Simulation summary

compound & space group & system & method & result & lab value \\
\hline
ordered ZnS$_{0.5}$Te$_{0.5}$ & R3m & -1.6% isotropic strain within the (0001) plane & HSE06@PBE & calculated band gap 1.09 eV & unstrained ZnS0.5Te0.5 (alloy): band gap 2.36 eV \\
KSr$_{2}$AsCl$_{2}$ & P$\bar{6}$m2 & - & revPBE & volume per atom 34.2 Å^3/atom & - \\